Calculations on TaCoIr2 (I-4m2) with WC yield a DOS near EF (about ±0.2 eV) of 0.921 states/eV per atom and an average Fermi velocity of 2.667 10⁵ m/s.
Calculations on Nb3 Ta5 (P4/mmm) with PET-OMAD-S (machine-learned potential) (remark: without LO-TO splitting) yield an ω_max(Γ) of 192 cm⁻¹.
With optPBE-vdW, we obtain for Cd2SnS2Se (P3m1) a V/N of 23.5 A^3/atom.
With PET-OMAD-S (machine-learned potential), we obtain for Ga1 H2 K1 (Cmcm) a formation energy per atom of -0.24 eV per atom.
Calculations on ZrPt2 (I4/mmm) with BLYP yield a DOS near EF (about ±0.2 eV) of 0.509 states/eV per atom and an average Fermi velocity of 3.814 10⁵ m/s.
With SevenNet-l3i5 (machine-learned potential), we obtain for Ba4 Cl1 Sb1 Te2 (I4/mmm) (remark: without LO-TO splitting) an ω_max(Γ) of 107 cm⁻¹.
With PBEsol, we obtain for Au7 Pd1 (Fm-3m) a calculated band-gap energy of 0.00 eV.
With r²SCAN+D4, we obtain for Cl2 Cs2 H4 K3 Na1 (C2) (remark: without LO-TO splitting) an ω_max(Γ) of 942 cm⁻¹.
With HSE06, we obtain for MgIn2Se4 (I-42m) (+1.6% biaxial strain in the (110) plane, other dimensions held) (remark: without LO-TO splitting) an ω_max(Γ) of 269 cm⁻¹.
With r2SCAN, we obtain for Nb2 O12 Sc5 (C2/m) ((100) biaxial strain, ε = -1.5%) (remark: without LO-TO splitting) an ω_max(Γ) of 809 cm⁻¹.
Calculations on Cu1 Ni1 V1 (P-6m2) with optB86b-vdW yield a DOS near EF (about ±0.2 eV) of 0.890 states/eV per atom and an average Fermi velocity of 2.981 10⁵ m/s.
With r2SCAN, we obtain for BiInF4 (C2/c) (on the lattice of LuInF4) a lowest zone-center optical phonon frequency (negative if imaginary) of -85.65 cm⁻¹.
With r²SCAN+D4, we obtain for Cu1 Lu3 O6 (P-1) (uniaxially strained by +1% along [100]) a V/N of 12.1 A^3/atom.
With r2SCAN, we obtain for Ag1 Cl6 Ir1 K2 (P-3m1) (uniaxially strained by +1% along [1-100]) a lowest zone-center optical phonon frequency (negative if imaginary) of -29.85 cm⁻¹.
With LAK, we obtain for B4 Ta3 (Immm) (remark: doubtful: it includes the strain energy of another functional's geometry) a formation energy per atom of -0.78 eV per atom.
With HSEsol, we obtain for Ca1 Hg3 La2 (P4/mmm) a lowest zone-center optical phonon frequency (negative if imaginary) of 44.36 cm⁻¹.